According to PBEsol, tetragonal ordered Mg0.5Zn0.5O (P4/mmm) (-3% strain applied along the [100] axis) has a lowest optical phonon at the zone centre (negative if imaginary) of 185.2 cm⁻¹ and a mean electronic relative permittivity of 4.239. According to PBE, rhombohedral InB3Sb4 (R3m) has a lowest optical phonon at the zone centre (negative if imaginary) of 12.85 cm⁻¹. According to GFN1-xTB (tight binding), orthorhombic ordered Si0.5Sn0.5 (Fmmm) (-3.6% (010) biaxial strain, out-of-plane dimension fixed) (remark: doubtful: it relaxed to a cell whose proportions differ from the given one's by over 8%) has a lowest optical phonon at the zone centre (negative if imaginary) of -70.93 cm⁻¹. According to SevenNet-l3i5 (machine-learned potential), tetragonal RbLaRu2O6 (P4/mmm) has a lowest optical phonon at the zone centre (negative if imaginary) of -33.56 cm⁻¹. At the SevenNet-0 (machine-learned potential) level, monoclinic AuScO3 (C2/c) shows a lowest optical phonon at the zone centre (negative if imaginary) of 84.07 cm⁻¹. At the PET-OMAD-S+D3(BJ) (machine-learned potential) level, 3R-tungsten disulfide (R3m) ([1-100]–[0001] shear strain: +2.4%) shows a lowest optical phonon at the zone centre (negative if imaginary) of 288.0 cm⁻¹. At the PBEsol level, rhombohedral ordered In0.4Ga0.6N (R3m) shows a lowest optical phonon at the zone centre (negative if imaginary) of 58.45 cm⁻¹. At the revPBE+D3(BJ) level, cubic lanthanum aluminate (+2% (001) biaxial strain, out-of-plane dimension fixed) shows a lowest optical phonon at the zone centre (negative if imaginary) of 146.4 cm⁻¹. At the GFN1-xTB (tight binding) level, wurtzite gallium nitride (-2.4% strain applied along the [1-100] axis) shows a lowest optical phonon at the zone centre (negative if imaginary) of 97.18 cm⁻¹. At the GFN1-xTB (tight binding) level, AlW7 (Cmmm) shows a lowest optical phonon at the zone centre (negative if imaginary) of -74.03 cm⁻¹. According to PBE+D3(BJ), orthorhombic GaB3N2P2 (Pmm2) has a lowest optical phonon at the zone centre (negative if imaginary) of -144.9 cm⁻¹. At the PBE level, zinc blende ZnTe (+2% (111) biaxial strain, out-of-plane dimension fixed) shows a lowest optical phonon at the zone centre (negative if imaginary) of 155.3 cm⁻¹. At the PBEsol level, antifluorite magnesium germanide (Fm-3m) shows a lowest optical phonon at the zone centre (negative if imaginary) of 215.8 cm⁻¹. According to PET-OMat-S (machine-learned potential), monoclinic Na3Cr3GeO8 (P2/m) has a lowest optical phonon at the zone centre (negative if imaginary) of 143.2 cm⁻¹. At the PET-OMat-S+D3(BJ) (machine-learned potential) level, orthorhombic Mo2O3S3 (Cmm2) (remark: doubtful: it relaxed to a cell whose proportions differ from the given one's by over 8%) shows a lowest optical phonon at the zone centre (negative if imaginary) of -112.9 cm⁻¹. According to LDA, MoCrS4 (P-6m2) (-1.2% biaxial strain in the (0001) plane) has a lowest optical phonon at the zone centre (negative if imaginary) of 44.74 cm⁻¹. According to PBE, Hf8O13 (R-3) has a lowest optical phonon at the zone centre (negative if imaginary) of -62.13 cm⁻¹. At the PBE+D3(BJ) level, 3R-MoSSe (R3m) (+2% biaxial strain in the (0001) plane, other dimensions held) shows a lowest optical phonon at the zone centre (negative if imaginary) of 202.5 cm⁻¹, a mean electronic relative permittivity of 14.16 and a long-wavelength refractive index (mean over directions) of 3.763. At the MACE-MPA-0 (machine-learned potential) level, tetragonal LiYHf2O6 (P4/mmm) shows a lowest optical phonon at the zone centre (negative if imaginary) of -258.5 cm⁻¹. At the r²SCAN level, NiO (P42/mmc) (+2% uniaxial strain along [100]) shows a lowest optical phonon at the zone centre (negative if imaginary) of 222.2 cm⁻¹. At the MEAM (force field) level, Co5Pd (Amm2) shows a lowest optical phonon at the zone centre (negative if imaginary) of 97.82 cm⁻¹. At the PBEsol level, TiW (Cmmm) (-3% biaxial strain in the (001) plane, other dimensions held) shows a lowest optical phonon at the zone centre (negative if imaginary) of 163.3 cm⁻¹. According to MACE-MPA-0 (machine-learned potential), Ba2SbPO6 (Fm-3m) has a lowest optical phonon at the zone centre (negative if imaginary) of -191.4 cm⁻¹. According to optB86b-vdW, 1T-hafnium diselenide (under biaxial strain of -1.5% in the (0001) plane) has a lowest optical phonon at the zone centre (negative if imaginary) of 92.42 cm⁻¹.